Relaxed structures from a DFT study of interstitial O near the interface of SiO2 on the polar faces of Al0.25Ga0.75N

They can include metastable forms and reference structures, such as a clean host or a free molecule. Learned potentials proposed many of the starting structures, and made any amorphous part.

A periodic cell (Al20Ga59H6N75O74Si33, charge +1, net moment 1 μB), relaxed in r2SCAN:
267
Lattice="11.4786 0 0 -0.4415 11.4701 0 0.8757 -0.6175 24.9292" pbc="T T T"
N 2.295 8.855 0.336
N 8.497 7.191 0.468
N 4.68 11.243 0.45
Ga 4.152 9.413 0.606
N 9.419 4.167 0.671
N 6.254 4.897 0.731
N 3.298 5.734 0.715
N 0.17 6.456 0.685
N 5.432 7.89 0.682
N 1.906 0.411 0.835
N 7.261 1.926 0.847
N 1.044 3.394 0.841
N 7.786 10.323 0.814
N 10.387 1.129 0.922
N 4.142 2.739 0.926
N 10.787 9.565 0.853
Ga 8.042 5.41 1.239
Ga 1.932 7.043 1.242
Ga 10.304 7.715 1.223
Ga 6.822 0.112 1.326
Ga 3.756 0.896 1.268
Ga 11.169 4.705 1.324
Ga 7.209 8.513 1.304
Al 1.091 10.066 1.278
Al 0.61 1.65 1.442
Ga 9.045 2.405 1.398
Ga 2.785 3.992 1.422
Al 5.024 6.158 1.387
Al 9.499 10.852 1.422
Ga 5.927 3.174 1.485
O 4.242 9.837 2.622
N 8.052 5.444 3.239
N 1.943 6.972 3.247
N 10.288 7.716 3.207
N 1.129 9.971 3.202
N 6.846 0.13 3.28
N 3.717 0.936 3.258
N 0.645 1.629 3.309
N 9.015 2.412 3.341
N 11.178 4.672 3.272
N 5.031 6.143 3.293
N 7.171 8.473 3.261
N 9.45 10.787 3.298
N 5.932 3.184 3.4
N 2.802 4.009 3.355
N 4.035 8.826 3.515
Ga 1.968 0.327 3.883
Ga 10.346 1.115 3.929
Ga 1.036 3.422 3.947
Ga 9.413 4.208 3.929
Al 6.354 4.929 3.931
Al 3.263 5.738 3.923
Ga 0.146 6.446 3.88
Ga 8.547 7.209 3.901
Ga 10.778 9.501 3.864
Ga 7.676 10.265 3.926
Ga 4.655 11.311 3.939
Ga 7.272 1.905 3.973
Ga 4.123 2.711 3.95
Al 5.562 7.812 3.977
Al 2.217 8.666 3.993
N 1.951 0.325 5.824
N 6.345 4.951 5.825
N 3.243 5.747 5.825
N 5.454 7.979 5.842
N 10.785 9.502 5.811
N 4.61 10.994 5.843
N 10.333 1.099 5.862
N 7.208 1.823 5.903
N 4.129 2.643 5.886
N 1.005 3.431 5.878
N 9.455 4.202 5.875
N 0.193 6.433 5.855
N 8.542 7.233 5.853
N 2.377 8.71 5.872
N 7.634 10.292 5.877
Al 4.151 9.227 6.444
Al 6.79 0.073 6.497
Ga 3.699 0.838 6.494
Ga 0.627 1.612 6.485
Ga 9.001 2.386 6.471
Ga 5.915 3.169 6.507
Ga 2.787 3.946 6.474
Al 11.193 4.681 6.469
Ga 8.098 5.449 6.535
Al 1.926 6.946 6.47
Ga 10.32 7.732 6.477
Ga 7.211 8.491 6.539
Ga 1.049 10.032 6.497
Ga 9.444 10.771 6.462
Ga 5.023 6.202 6.551
N 11.196 4.656 8.35
N 6.771 0.092 8.383
N 3.687 0.872 8.436
N 0.665 1.565 8.424
N 8.992 2.371 8.385
N 2.822 3.904 8.403
N 1.939 6.939 8.354
N 10.294 7.762 8.421
N 4.191 9.223 8.359
N 1.077 10.088 8.446
N 9.453 10.755 8.394
N 5.88 3.213 8.453
N 8.05 5.433 8.483
N 5.071 6.226 8.526
N 7.154 8.47 8.487
Ga 2.393 8.746 8.934
Ga 10.325 1.089 8.994
Ga 7.223 1.895 9.04
Al 4.13 2.664 8.957
Ga 9.431 4.152 9.038
Ga 0.126 6.449 8.973
Ga 7.676 10.273 9.026
Ga 4.573 11.03 9.044
Al 1.971 0.361 9.075
Ga 1.042 3.378 9.057
Ga 3.283 5.665 9.067
Ga 8.534 7.227 9.13
Ga 10.789 9.528 9.108
Al 6.337 4.935 9.159
Al 5.434 7.998 9.165
N 4.098 2.718 10.788
N 10.315 1.107 10.894
N 9.445 4.091 10.945
N 0.163 6.479 10.89
N 2.375 8.674 10.864
N 7.71 10.282 10.937
N 2.008 0.384 11.017
N 7.267 1.904 10.985
N 1.003 3.297 10.998
N 3.212 5.708 11.042
N 4.545 11.014 11.025
N 6.328 4.92 11.112
N 8.551 7.233 11.065
N 10.842 9.57 11.1
Al 1.885 6.944 11.216
N 5.355 8.07 11.151
Ga 6.807 0.102 11.536
Ga 3.822 0.997 11.54
Ga 11.209 4.66 11.545
Al 0.563 1.528 11.584
Al 9.034 2.357 11.575
Ga 5.832 3.071 11.592
Ga 1.197 10.044 11.607
Ga 9.448 10.823 11.574
Ga 2.759 3.877 11.673
Ga 8.173 5.396 11.681
Ga 7.23 8.529 11.701
Al 3.956 9.327 11.666
Ga 4.986 6.206 11.815
Ga 10.343 7.731 11.772
O 5.073 1.952 13.033
O 2.661 9.763 13.102
O 11.72 0.932 13.197
H 2.806 3.756 13.188
O 6.952 -0.075 13.305
O 9.319 2.115 13.265
O 11.402 5.129 13.281
H 10.55 7.85 13.284
O 8.705 5.244 13.391
O 7.532 8.899 13.468
O 4.991 6.038 13.638
O 9.094 11.02 13.751
Si 10.304 1.066 13.981
Si 7.505 10.393 14.056
Si 10.093 5.227 14.206
Si 5.203 2.264 14.645
O 3.253 7.697 14.596
Si 2.994 9.282 14.673
O 6.378 3.409 14.76
O 4.392 10.039 14.886
Si 4.125 6.362 14.959
O 3.726 2.708 15.13
O 10.151 3.988 15.233
O 2.986 5.228 15.23
O 10.101 6.544 15.186
O 10.628 1.444 15.515
O 5.612 1.011 15.565
O 6.913 10.458 15.572
O 1.15 3.227 15.685
Si 2.684 3.742 15.808
O 1.875 9.564 15.802
Si 5.365 10.907 15.845
O 7.743 5.593 15.886
Si 11.066 2.944 16.025
Si 7.111 4.078 16.058
O 5.019 6.601 16.331
Si 8.938 6.67 16.284
O 8.622 8.268 16.505
O 10.895 9.675 16.613
O 8.121 3.015 16.741
O 5.904 4.282 17.127
Si 0.939 9.408 17.133
Si 9.454 9.402 17.328
O 4.85 10.557 17.329
O 2.988 3.773 17.373
O 10.614 3.061 17.589
O 8.598 10.755 17.614
Si 5.566 5.776 17.656
O 9.448 6.189 17.747
O 1.036 7.941 17.863
Si 9.054 2.973 18.079
O 1.402 10.544 18.217
O 6.895 6.287 18.489
Si 3.104 4.619 18.72
O 4.362 5.645 18.719
O 9.869 8.919 18.827
Si 5.343 -0.446 18.874
Si 8.447 0.046 18.94
O 8.863 1.594 18.88
O 1.789 5.543 18.909
Si 8.405 5.786 18.921
O 6.87 -0.053 19.133
O 4.453 0.901 19.082
O 8.56 4.174 19.069
Si 1.35 7.067 19.216
Si 1.653 -0.364 19.74
O 3.34 3.451 19.799
O 4.43 9.737 19.765
O 2.074 1.182 19.956
Si 3.552 1.871 20.041
O 2.583 7.81 19.95
O 11.557 6.899 20.23
Si 9.929 9.851 20.162
O 11.157 10.892 20.171
O 8.88 6.507 20.289
O 8.617 10.772 20.251
Si 3.237 9.102 20.66
O 2.113 10.257 20.781
Si 10.178 7.139 21.026
O 10.029 8.731 21.308
O 4.328 1.928 21.458
O 5.782 -0.23 21.988
O 3.609 8.629 22.184
Si 5.236 1.182 22.53
O 10.127 6.48 22.547
O 1.476 7.334 23.194
O 6.482 1.89 23.314
O 5.327 4.086 23.282
O 11.484 4.272 23.262
O 2.751 4.73 23.335
O 7.424 6.266 23.311
O 8.319 -0.554 23.442
O 10.197 1.903 23.387
O 8.784 4.099 23.372
Ga 6.122 10.541 23.43
O 1.551 0.92 23.502
O 4.748 6.546 23.464
O 8.668 8.331 23.527
Si 2.621 8.406 23.464
O 5.946 8.719 23.502
Ga 1.175 5.585 23.649
O 1.975 9.901 23.597
O 10.407 10.306 23.647
O 4.132 0.672 23.682
Ga 7.032 3.671 23.71
Si 8.978 6.751 23.651
Si 10.217 3.455 23.781
Si 4.211 5.052 23.838
Si 6.184 7.184 23.828
Ga 11.292 0.583 23.867
Si 2.722 -0.034 23.997
Si 8.913 9.842 23.971
H 1.948 2.76 24.745
H 8.114 1.291 24.751
H 5.097 2.174 24.841
H 11.608 9.045 24.761

A periodic cell (Al20Ga59H6N75O74Si33, charge +1, net moment 1 μB), relaxed in r2SCAN:
267
Lattice="11.4786 0 0 -0.4415 11.4701 0 0.8757 -0.6175 24.9292" pbc="T T T"
N 2.305 8.823 0.435
N 8.501 7.146 0.474
N 9.441 4.117 0.635
N 6.34 4.784 0.611
N 5.432 7.908 0.636
N 4.637 11.043 0.562
N 3.307 5.706 0.684
N 0.167 6.427 0.678
N 7.261 1.849 0.84
N 1.065 3.38 0.837
N 10.765 9.542 0.834
N 7.796 10.291 0.833
N 1.897 0.403 0.853
N 10.398 1.107 0.91
N 4.15 2.69 0.931
Al 5.109 6.077 1.032
Ga 8.086 5.361 1.205
Ga 1.92 7.026 1.245
Ga 10.299 7.696 1.214
Ga 4.095 9.287 1.19
Ga 6.805 0.045 1.335
Ga 3.756 0.838 1.285
Ga 11.178 4.679 1.311
Ga 7.225 8.486 1.288
Al 1.057 10.059 1.271
Al 0.611 1.643 1.44
Ga 9.041 2.364 1.38
Ga 5.946 3.112 1.442
Ga 2.809 3.972 1.418
Al 9.498 10.835 1.42
O 5.427 5.797 2.816
N 8.128 5.411 3.208
N 1.882 7.054 3.247
N 10.238 7.732 3.197
N 4.067 9.316 3.21
N 1.087 10.003 3.193
N 6.782 0.056 3.291
N 3.717 0.896 3.267
N 0.633 1.645 3.307
N 8.997 2.388 3.331
N 11.204 4.686 3.265
N 7.139 8.474 3.251
N 9.448 10.792 3.296
N 5.952 3.121 3.368
N 2.818 4.022 3.356
N 4.618 6.604 3.598
Ga 1.951 0.339 3.876
Ga 10.341 1.112 3.926
Ga 4.137 2.676 3.942
Ga 1.035 3.417 3.946
Ga 9.461 4.175 3.92
Al 6.535 4.778 3.914
Ga 0.094 6.498 3.874
Ga 8.498 7.212 3.892
Al 2.354 8.792 3.887
Ga 10.778 9.504 3.862
Ga 7.686 10.273 3.918
Ga 4.556 11.094 3.921
Ga 7.25 1.815 3.96
Al 2.993 5.751 4.018
Al 5.423 8.262 3.972
N 1.937 0.356 5.821
N 6.314 4.991 5.759
N 0.166 6.465 5.849
N 8.51 7.258 5.844
N 5.412 8.092 5.841
N 2.396 8.756 5.816
N 10.77 9.522 5.811
N 10.32 1.119 5.86
N 7.194 1.847 5.896
N 4.111 2.673 5.877
N 0.988 3.453 5.876
N 9.441 4.22 5.866
N 3.174 5.767 5.876
N 7.624 10.322 5.874
N 4.592 11.036 5.886
Al 6.763 0.1 6.497
Ga 3.691 0.864 6.492
Ga 0.612 1.63 6.485
Ga 8.984 2.402 6.465
Ga 5.893 3.191 6.493
Ga 2.765 3.953 6.494
Al 11.179 4.708 6.467
Ga 8.082 5.477 6.52
Ga 4.993 6.272 6.489
Al 1.889 7.02 6.469
Ga 10.291 7.76 6.474
Ga 7.19 8.531 6.537
Al 4.114 9.299 6.498
Ga 1.045 10.053 6.471
Ga 9.433 10.793 6.462
N 11.18 4.685 8.346
N 6.757 0.122 8.388
N 3.668 0.907 8.44
N 0.647 1.593 8.424
N 8.975 2.397 8.379
N 5.862 3.246 8.437
N 2.803 3.931 8.413
N 1.912 6.989 8.351
N 10.269 7.789 8.417
N 4.163 9.258 8.395
N 1.06 10.116 8.432
N 9.436 10.782 8.393
N 8.028 5.458 8.463
N 5.054 6.263 8.483
N 7.133 8.499 8.485
Ga 10.307 1.115 8.992
Ga 7.207 1.925 9.037
Al 4.114 2.692 8.961
Ga 9.412 4.178 9.03
Ga 3.265 5.705 9.044
Ga 0.105 6.48 8.971
Ga 2.366 8.784 8.956
Ga 7.659 10.304 9.027
Al 1.955 0.389 9.072
Ga 1.022 3.404 9.059
Al 6.314 4.969 9.14
Ga 8.512 7.255 9.125
Ga 10.774 9.556 9.102
Ga 4.557 11.069 9.056
Al 5.414 8.027 9.165
N 4.087 2.746 10.79
N 10.299 1.134 10.891
N 9.428 4.119 10.936
N 0.146 6.505 10.888
N 2.353 8.704 10.883
N 7.693 10.309 10.938
N 1.995 0.41 11.016
N 7.252 1.934 10.984
N 0.988 3.324 10.997
N 3.199 5.74 11.024
N 4.53 11.044 11.036
N 6.312 4.95 11.096
N 8.533 7.258 11.059
N 10.827 9.597 11.097
Al 1.869 6.969 11.218
N 5.338 8.094 11.152
Ga 6.793 0.131 11.542
Ga 3.808 1.026 11.549
Ga 11.192 4.686 11.54
Al 0.549 1.554 11.581
Al 9.02 2.384 11.572
Ga 5.818 3.1 11.593
Ga 1.178 10.075 11.617
Ga 9.432 10.849 11.572
Ga 2.746 3.91 11.666
Ga 8.157 5.422 11.675
Ga 7.213 8.556 11.7
Al 3.94 9.356 11.677
Ga 4.97 6.23 11.812
Ga 10.326 7.758 11.767
O 5.057 1.973 13.035
O 2.659 9.789 13.119
O 11.713 0.956 13.192
H 2.799 3.804 13.184
O 6.949 -0.043 13.31
O 9.311 2.141 13.261
O 11.391 5.148 13.276
H 10.526 7.873 13.281
O 8.695 5.262 13.384
O 7.519 8.926 13.467
O 4.982 6.03 13.633
O 9.089 11.043 13.743
Si 10.297 1.09 13.976
Si 7.5 10.42 14.057
Si 10.082 5.242 14.202
Si 5.193 2.276 14.649
O 3.263 7.705 14.578
Si 3.003 9.289 14.683
O 6.377 3.413 14.759
O 4.407 10.038 14.894
Si 4.126 6.369 14.96
O 3.719 2.729 15.138
O 10.144 4.001 15.229
O 10.096 6.556 15.184
O 2.983 5.244 15.251
O 10.622 1.462 15.511
O 5.593 1.019 15.568
O 6.921 10.488 15.577
O 1.143 3.246 15.689
Si 2.678 3.757 15.824
O 1.902 9.553 15.833
O 7.745 5.597 15.887
Si 5.368 10.918 15.855
Si 11.059 2.96 16.025
Si 7.111 4.083 16.057
O 5.025 6.613 16.327
Si 8.941 6.673 16.292
O 8.634 8.272 16.522
O 10.926 9.653 16.641
O 8.117 3.016 16.74
O 5.901 4.29 17.122
Si 0.97 9.39 17.168
Si 9.478 9.396 17.348
O 4.861 10.558 17.338
O 2.972 3.777 17.392
O 10.607 3.071 17.588
O 8.628 10.753 17.626
Si 5.571 5.785 17.652
O 9.454 6.181 17.75
O 1.077 7.925 17.901
Si 9.048 2.973 18.08
O 1.431 10.525 18.252
O 6.902 6.293 18.484
Si 3.126 4.611 18.745
O 4.372 5.651 18.718
O 9.885 8.914 18.849
Si 5.364 -0.466 18.89
O 8.861 1.594 18.88
Si 8.408 5.785 18.923
Si 8.47 0.039 18.952
O 1.816 5.532 18.975
O 6.895 -0.085 19.146
O 4.483 0.886 19.106
O 8.55 4.171 19.07
Si 1.375 7.06 19.265
Si 1.682 -0.373 19.771
O 3.402 3.437 19.812
O 4.445 9.717 19.776
O 2.092 1.181 19.96
O 2.59 7.812 20.021
Si 3.577 1.853 20.061
Si 9.95 9.842 20.187
O 11.191 10.867 20.208
O 8.885 6.498 20.292
O 11.565 6.888 20.255
O 8.652 10.785 20.266
Si 3.267 9.107 20.708
O 2.156 10.277 20.825
Si 10.18 7.125 21.039
O 10.03 8.714 21.326
O 4.33 1.879 21.493
O 5.782 -0.297 22.041
O 3.648 8.656 22.236
Si 5.25 1.12 22.549
O 10.13 6.449 22.553
O 6.168 8.633 23.091
O 11.523 4.238 23.239
O 1.555 7.303 23.231
O 6.478 1.876 23.304
O 10.22 1.87 23.345
O 5.385 4.144 23.263
O 8.833 4.071 23.277
O 2.763 4.69 23.292
O 7.417 6.228 23.367
O 1.574 0.876 23.486
O 4.713 6.578 23.488
Si 2.694 8.376 23.53
Ga 6.038 10.366 23.486
Ga 7.089 3.619 23.613
Ga 1.196 5.559 23.64
O 8.732 8.302 23.568
O 10.362 10.312 23.618
O 7.784 10.885 23.551
O 4.159 0.623 23.724
Si 10.247 3.421 23.733
Si 8.976 6.719 23.655
O 1.996 9.852 23.671
Si 4.211 5.051 23.789
Si 6.174 7.236 23.765
Ga 11.31 0.558 23.851
Si 2.736 -0.068 24.019
Si 8.883 9.831 23.985
H 8.116 1.189 24.743
H 1.97 2.746 24.74
H 11.586 9.021 24.742
H 5.089 2.126 24.844

A periodic cell (Al20Ga59H6N75O74Si33, charge +2), relaxed in r2SCAN:
267
Lattice="11.4786 0 0 -0.4415 11.4701 0 0.8757 -0.6175 24.9292" pbc="T T T"
N 2.275 8.844 0.362
N 8.488 7.186 0.486
N 4.67 11.195 0.455
N 9.41 4.165 0.682
N 6.247 4.91 0.742
N 3.294 5.738 0.727
N 0.155 6.451 0.693
N 5.41 7.933 0.676
N 1.898 0.407 0.846
N 7.25 1.931 0.848
Ga 4.095 9.405 0.848
N 7.787 10.324 0.827
N 10.383 1.13 0.931
N 4.139 2.74 0.921
N 1.04 3.395 0.85
N 10.774 9.562 0.864
Ga 3.755 0.896 1.25
Ga 8.039 5.411 1.249
Ga 1.912 7.036 1.246
Ga 10.291 7.713 1.226
Ga 6.818 0.112 1.31
Ga 11.161 4.701 1.328
Ga 7.201 8.521 1.298
Al 1.077 10.063 1.28
Al 0.606 1.65 1.447
Ga 9.037 2.401 1.4
Ga 2.783 3.992 1.423
Al 5.019 6.177 1.383
Al 9.493 10.853 1.428
Ga 5.922 3.18 1.484
N 4.135 9.799 2.768
N 10.276 7.715 3.218
N 1.136 9.963 3.213
N 6.851 0.142 3.275
N 3.711 0.955 3.251
N 0.642 1.626 3.318
N 9.011 2.411 3.349
N 11.172 4.667 3.282
N 8.049 5.445 3.252
N 5.032 6.138 3.298
N 1.922 6.958 3.257
N 7.144 8.476 3.268
N 9.45 10.785 3.309
N 5.932 3.186 3.402
N 2.799 4.007 3.36
O 4.01 8.651 3.572
Ga 1.976 0.328 3.877
Ga 10.342 1.113 3.93
Ga 4.127 2.712 3.947
Ga 1.035 3.419 3.948
Ga 9.409 4.206 3.933
Al 6.351 4.925 3.931
Al 3.257 5.734 3.921
Ga 0.134 6.441 3.883
Ga 8.536 7.212 3.903
Ga 10.773 9.495 3.869
Ga 7.666 10.27 3.922
Ga 4.64 11.266 3.915
Ga 7.263 1.903 3.971
Al 5.562 7.787 3.999
Al 2.215 8.642 3.99
N 1.953 0.325 5.827
N 6.343 4.95 5.832
N 3.243 5.747 5.83
N 10.783 9.502 5.822
N 4.61 10.992 5.844
N 10.332 1.099 5.871
N 7.207 1.823 5.909
N 4.129 2.642 5.89
N 1.004 3.431 5.886
N 9.454 4.201 5.886
N 0.19 6.434 5.867
N 8.541 7.233 5.863
N 5.459 7.977 5.854
N 2.38 8.711 5.867
N 7.633 10.292 5.882
Al 4.154 9.23 6.443
Al 6.783 0.072 6.491
Ga 3.706 0.833 6.486
Ga 0.628 1.61 6.481
Ga 8.997 2.384 6.47
Ga 5.915 3.166 6.503
Ga 2.789 3.944 6.468
Al 11.192 4.68 6.469
Ga 8.095 5.448 6.531
Al 1.926 6.946 6.468
Ga 10.319 7.732 6.478
Ga 7.211 8.494 6.542
Ga 1.051 10.033 6.492
Ga 9.441 10.771 6.461
Ga 5.023 6.2 6.553
N 6.771 0.09 8.387
N 3.687 0.873 8.438
N 0.663 1.564 8.428
N 8.991 2.37 8.392
N 2.821 3.905 8.406
N 11.195 4.658 8.36
N 1.937 6.943 8.362
N 10.291 7.765 8.433
N 4.191 9.222 8.364
N 9.453 10.755 8.401
N 5.879 3.211 8.457
N 8.048 5.433 8.489
N 5.07 6.226 8.533
N 7.153 8.471 8.498
N 1.075 10.087 8.45
Ga 2.394 8.752 8.938
Ga 10.326 1.088 8.995
Ga 7.221 1.892 9.037
Al 4.131 2.66 8.953
Ga 1.044 3.374 9.047
Ga 9.428 4.152 9.033
Ga 0.128 6.451 8.968
Ga 7.676 10.276 9.03
Ga 4.571 11.029 9.042
Al 1.973 0.361 9.074
Ga 3.284 5.666 9.062
Ga 8.532 7.227 9.127
Ga 10.793 9.531 9.111
Al 6.333 4.932 9.155
Al 5.431 7.998 9.168
N 4.088 2.724 10.792
N 10.31 1.107 10.898
N 9.448 4.09 10.949
N 0.156 6.491 10.898
N 2.373 8.681 10.871
N 7.71 10.282 10.944
N 2.006 0.39 11.02
N 7.264 1.904 10.987
N 0.992 3.3 10.998
N 3.207 5.71 11.045
N 4.542 11.016 11.027
N 6.326 4.917 11.114
N 8.543 7.236 11.072
N 10.843 9.579 11.122
Al 1.886 6.953 11.219
N 5.351 8.071 11.16
Ga 6.798 0.103 11.539
Ga 3.819 0.997 11.548
Ga 11.209 4.665 11.541
Al 0.559 1.525 11.59
Al 9.025 2.353 11.585
Ga 5.829 3.07 11.598
Ga 1.205 10.055 11.628
Ga 9.438 10.827 11.599
Ga 2.757 3.883 11.655
Ga 8.154 5.401 11.676
Ga 7.217 8.537 11.713
Al 3.952 9.333 11.676
Ga 4.983 6.211 11.822
Ga 10.334 7.737 11.755
O 5.069 1.946 13.028
O 2.65 9.782 13.105
O 11.716 0.927 13.2
H 2.748 3.761 13.184
O 6.951 -0.073 13.305
O 9.325 2.125 13.272
O 11.401 5.131 13.277
H 10.489 7.857 13.289
O 8.717 5.213 13.378
O 7.532 8.906 13.476
O 4.994 6.017 13.637
O 9.089 11.027 13.756
Si 10.305 1.071 13.992
Si 7.497 10.401 14.072
Si 10.102 5.22 14.214
Si 5.198 2.265 14.643
O 3.263 7.699 14.55
O 6.381 3.402 14.748
Si 2.991 9.283 14.674
O 4.391 10.038 14.882
Si 4.12 6.364 14.953
O 3.717 2.73 15.101
O 10.164 3.998 15.249
O 2.969 5.237 15.214
O 10.089 6.559 15.159
O 10.63 1.452 15.522
O 5.59 1.013 15.566
O 6.899 10.47 15.582
O 1.152 3.232 15.696
Si 2.684 3.754 15.812
O 7.745 5.595 15.846
O 1.879 9.541 15.809
Si 5.347 10.91 15.859
Si 11.072 2.944 16.046
Si 7.11 4.08 16.047
O 5.005 6.608 16.325
Si 8.924 6.679 16.275
O 8.622 8.276 16.491
O 10.903 9.661 16.613
O 8.126 3.025 16.731
O 5.902 4.294 17.108
Si 0.945 9.397 17.148
Si 9.461 9.402 17.33
O 4.821 10.558 17.334
O 3.008 3.788 17.369
O 10.61 3.065 17.601
O 8.61 10.759 17.606
Si 5.562 5.784 17.65
O 9.445 6.181 17.725
O 1.042 7.934 17.879
Si 9.044 2.974 18.082
O 1.407 10.54 18.22
O 6.902 6.298 18.459
Si 3.113 4.621 18.73
O 4.372 5.647 18.724
O 9.862 8.911 18.826
Si 5.338 -0.45 18.885
Si 8.448 0.041 18.936
O 8.851 1.594 18.874
O 1.797 5.541 18.92
Si 8.406 5.79 18.912
O 6.872 -0.068 19.112
O 4.46 0.903 19.103
O 8.548 4.178 19.062
Si 1.354 7.063 19.237
Si 1.651 -0.367 19.744
O 3.349 3.446 19.799
O 4.43 9.738 19.782
O 2.067 1.181 19.952
O 2.584 7.807 19.974
Si 3.545 1.867 20.054
O 11.556 6.889 20.243
Si 9.925 9.843 20.164
O 8.616 10.769 20.247
O 11.154 10.882 20.166
O 8.881 6.509 20.275
Si 3.236 9.104 20.678
O 2.111 10.261 20.789
Si 10.174 7.131 21.034
O 10.026 8.724 21.31
O 4.298 1.92 21.485
O 5.825 -0.197 21.996
O 3.609 8.653 22.207
Si 5.229 1.188 22.547
O 10.109 6.46 22.548
O 1.487 7.323 23.201
O 6.446 1.94 23.333
O 5.335 4.139 23.264
O 11.487 4.261 23.272
O 6.076 8.685 23.263
O 10.187 1.903 23.399
O 8.79 4.111 23.38
O 2.747 4.72 23.353
O 7.407 6.254 23.365
Ga 6.105 10.471 23.427
O 8.297 -0.547 23.49
O 1.554 0.918 23.512
O 4.714 6.58 23.494
Si 2.628 8.398 23.485
O 8.71 8.324 23.552
O 1.957 9.885 23.624
O 10.399 10.316 23.649
O 4.14 0.63 23.692
Ga 7.033 3.728 23.714
Ga 1.171 5.58 23.653
Si 8.968 6.74 23.661
Si 10.215 3.454 23.79
Si 4.203 5.074 23.848
Si 6.164 7.227 23.812
Ga 11.29 0.586 23.869
Si 2.714 -0.049 24.006
Si 8.907 9.845 23.979
H 8.108 1.297 24.751
H 5.107 2.188 24.837
H 1.943 2.762 24.753
H 11.597 9.044 24.771
